Compound  Case  Method  Remark  Stable defect charge from VBM to CBM of amorphous InGaZnO4 [e]
Sn on Ga's site with added H near the interface of amorphous Al2O3 on amorphous InGaZnO4  2.5 Å into the amorphous InGaZnO4 from interface 2  r2SCAN  one site in one model; shallow levels aren't counted  2